formula	case	functional	remark	result
pristine C54-TiSi2(001)	HfCl4 adsorbed on a full inhibitor layer of bis(dimethylamino)dimethylsilane (bound by SiMe2(NMe2)2 → SiC4H12N* + C2H6N*; 1.3 per nm²), less one molecule per cell,, 1.57 nm² of surface per supercell	rev-vdW-DF2//r²SCAN+rVV10	not checked against measurements; includes a rearrangement of the surface; its electronic state is in doubt; the slab has a lower form	molecular adsorption energy (negative if bound) -3.62 eV
low-density a-InGaZnO4 (ρ = 5.24 g/cm³)	Ga atom (bonded to 4 O; 2.99 Å from the defect) at interstitial H (charge -1; as a hydroxyl; nearest metals Ga at 2.3 Å, Zn at 2.6 Å, Ga at 2.7 Å, Ga at 3.0 Å and In at 3.6 Å)	DFT-r2SCAN	such values missed their lab check; a learned potential made the glass; metals trap two of the electrons, and in HSE06 such forms are almost never as stable as charge +1	quadrupole coupling C_Q of ⁷¹Ga 13.3 MHz; field-gradient asymmetry η 0.12
polar orthorhombic (Pca21) ZrO2 with Y on 6.25% of the cation sites and compensating vacancies on 1.56% of the O sites	stress-free, one quasi-random Zr30Y2O63 cell, uniform polarization reversal with the polar and spacer layers swapping roles	DFT-PBEsol	not checked against measurements	switching barrier 32.5 meV per formula unit; energy of the reversed state relative to the start, with the dopants left in place 16.4 meV per formula unit; spontaneous polarization (half the charge switched along c) 48.2 μC/cm²
amorphous SiO2 with 4.1 OH per nm²	tetrakis(tert-butoxo)hafnium adsorbed on a full inhibitor layer of butylphosphonic acid (bound by BuPO3H2 + OH* → PC4H10O3* + H2O; 3.4 per nm²), 1.45 nm² cell	r²SCAN+rVV10	crowded by its periodic images; one patch of a glass that a learned potential made; the slab has a lower form	shortest distance from the molecule's H to an inhibitor's O 2.44 Å; height of the precursor's Hf above the undisturbed layer's top heavy atom 1.4 Å; net Bader charge of the adsorbed molecule 0.03 e
amorphous Ga2O3 (a-Ga2O3)	O atom (neighbours Ga at 1.76 Å (which has 4 O), Ga at 1.84 Å (4 O), Ga at 2.31 Å (5 O); 2.77 Å from the defect) at an O vacancy (charge +2; the missing O was bonded to 3 Ga; nearest metals Ga at 2.1 Å, Ga at 2.4 Å, Ga at 3.0 Å, Ga at 3.2 Å and Ga at 3.5 Å)	HSE06 ΔSCF on r²SCAN geometries	not checked against measurements; a learned potential made the glass; the structure isn't a minimum in HSE06; includes a lasting rearrangement of the glass; without the cell's charged background, about 0.2 eV higher per unit of positive charge	core-level O 1s binding-energy shift (relative to its element's mean in the defect-free film) 0.02 eV
C2H2 on OH/H-terminated Si(100)-(2×1), one of each per dimer, with the OH groups all on one side of the dimer row	not dissociated, surface concentration 0.85E14 cm-2	rev-vdW-DF2//r²SCAN+rVV10	not checked against measurements; at best metastable, as a reacted form is lower in r2SCAN+rVV10	adsorption energy (negative if bound) -0.33 eV
loss of neutral NH2 on electron ionization of gas-phase Rh(NH2) to leave Rh⁺ and 2 free electrons	-	ωB97M-V//ωB97X-D3(BJ)	not checked against measurements; an atom's spin-orbit lowering may be too small	thermochemical threshold energy at 0 K 9.84 eV
additional H atom in a-Ti60Ni40	averaged over structural models, half occupation of the deepest site at equilibrium with ideal-gas H2	PBEsol on rescaled r²SCAN geometries	the same calculation in r2SCAN missed its lab check on diffusion barriers; a learned potential made the glass	log10 of the gas pressure in bar (25 °C) -21.9; log10 of the gas pressure in bar (100 °C) -16.1; log10 of the gas pressure in bar (400 °C) -5.7
C2H4 adsorbed on Si-terminated Mo3Si(110)	-	detailed balance with unit sticking on optB88-vdW//rev-vdW-DF2	the same calculation in rev-vdW-DF2 missed its lab check on binding energies	log10 of the desorption rate constant in s⁻¹ (200 °C) 9.1; log10 of the desorption rate constant in s⁻¹ (300 °C) 10.4; log10 of the desorption rate constant in s⁻¹ (400 °C) 11.2
SiO2/Si(110) interface	Si dangling bond (backed by three Si, a centre of the Pb family) near the interface, 0.7 Å into the Si from interface 2, total charge 0, reaction: Si• + H2 → Si-H + H	DFT-HSE06	one path at one site in one model; the bonds that change differ from those named; the released atom ends up bonded, not free; this method missed its lab check	forward barrier 0.96 eV; reverse barrier 0.61 eV; reaction energy (final less initial state) 0.35 eV
pristine Mo(110) slab	band of the symmetric Mo-F stretch of F bonded to three Mo (one mode per cell) at the reacting site before the step F* + H* → HF (earlier: HF dissociates at a bond to H), computational cell 1.1 nm² in area	r²SCAN+rVV10	not checked against measurements	infrared intensity (per cell, field normal to the surface) 2.7 km/mol
rutile-type TiO2 with 1 Sc and 1 Ta substituted on the Ti sublattice per 8-formula-unit cell	lowest-energy config. found, stress = 0, SG P1, ideal rutile axes, a ≤ b	DFT-PBEsol	not checked against measurements; functionals give different space groups; the cell is polar, so this may be a frozen ferroelectric's response; undoped rutile TiO2 comes out much too soft; includes local shifts around the defects	ionic polarization from formal charges 4.8 μC/cm²